DFT results

compound  system  method  remark  result
a-InGaZnO4 (cooling rate 3 K/ps)  O atom (of a hydroxyl; neighbours Zn at 2.01 Å (which has 4 O), In at 2.28 Å (6 O), In at 2.30 Å (5 O); H at 0.987 Å; 0.99 Å from the defect) at interstitial H (charge +1; as a hydroxyl; nearest metals Zn at 2.4 Å, In at 2.6 Å, In at 2.7 Å, Zn at 2.9 Å and Zn at 3.0 Å), broadening width 1 eV, energies corrected to reproduce the experimental peak in ZnO  LAK with a full core hole on r²SCAN geometries  such values missed their lab check; a learned potential made the glass  O K-edge onset energy (σ = 0.25 Mb) 533.52 eV; O K-edge absorption centroid position in the 528–548 eV window 539.15 eV; O K-edge NEXAFS peak position (1st of 3) 535.2 eV; O K-edge photoabsorption peak location (no. 2 of 3) 538.3 eV; energy of the 3rd of 3 peaks in the O K-edge XAS spectrum 545.5 eV
amorphous 2:3:1 indium-gallium-zinc oxide  O atom (neighbours Ga at 1.83 Å (which has 5 O), In at 2.04 Å (5 O), In at 2.18 Å (6 O)), defect-free, melt-quenched sample 5, broadened by 1 eV, energy scale aligned to the experimental peak of ZnO  r²SCAN with half a core hole  such values missed their lab check; a learned potential made the glass  O K-edge onset energy (σ = 0.25 Mb) 531.58 eV; O K-edge absorption centroid position in the 528–548 eV window 539.05 eV; O K-edge NEXAFS peak position (1st of 4) 533.1 eV; O K-edge photoabsorption peak location (no. 2 of 4) 538.3 eV; energy of the 3rd of 4 peaks in the O K-edge XAS spectrum 540.2 eV; energy of the 4th of 4 peaks in the oxygen K-edge X-ray absorption spectrum 545.8 eV
non-crystalline Ga-Zn oxide of metal composition Ga:Zn = 2:1  O atom (neighbours Ga at 1.80 Å (which has 4 O), Ga at 1.81 Å (4 O), Zn at 1.94 Å (4 O); 2.79 Å from the defect) at an O vacancy (charge +2; the missing O was bonded to 2 Ga and 1 Zn; nearest metals Zn at 2.2 Å, Ga at 2.7 Å, Ga at 3.3 Å, Ga at 3.5 Å and Zn at 3.5 Å), broadening width 1 eV, energies corrected to reproduce the experimental peak in ZnO  r²SCAN with half a core hole  such values missed their lab check; a learned potential made the glass  O K-edge onset energy (σ = 0.25 Mb) 533.00 eV; O K-edge absorption centroid position in the 528–548 eV window 539.49 eV; O K-edge NEXAFS peak position (1st of 2) 538.1 eV; O K-edge photoabsorption peak location (no. 2 of 2) 542.3 eV
non-crystalline In-Ga oxide of metal composition In:Ga = 1:5  O atom (neighbours Ga at 1.82 Å (which has 4 O), Ga at 1.89 Å (5 O), Ga at 2.04 Å (5 O)), quenched sample #3, defects: none, rearranged to lower energy, broadening: 1 eV, energy calibration: measured ZnO peak  r²SCAN with half a core hole  such values missed their lab check; a learned potential made the glass  O K-edge onset energy (σ = 0.25 Mb) 532.90 eV; O K-edge absorption centroid position in the 528–548 eV window 539.26 eV; O K-edge NEXAFS peak position (1st of 3) 535.1 eV; O K-edge photoabsorption peak location (no. 2 of 3) 538.5 eV; energy of the 3rd of 3 peaks in the O K-edge XAS spectrum 541.3 eV
non-crystalline In-Zn oxide of metal composition In:Zn = 1:5  O atom (neighbours Zn at 1.95 Å (which has 4 O), Zn at 2.01 Å (4 O), Zn at 2.01 Å (4 O), In at 2.19 Å (5 O)), defect-free, melt-quenched sample 2, broadened by 1 eV, energy scale aligned to the experimental peak of ZnO  LAK with a full core hole on r²SCAN geometries  such values missed their lab check; a learned potential made the glass  O K-edge onset energy (σ = 0.25 Mb) 531.76 eV; O K-edge absorption centroid position in the 528–548 eV window 538.63 eV; O K-edge NEXAFS peak position (1st of 4) 534.0 eV; O K-edge photoabsorption peak location (no. 2 of 4) 536.2 eV; energy of the 3rd of 4 peaks in the O K-edge XAS spectrum 541.0 eV; energy of the 4th of 4 peaks in the oxygen K-edge X-ray absorption spectrum 545.7 eV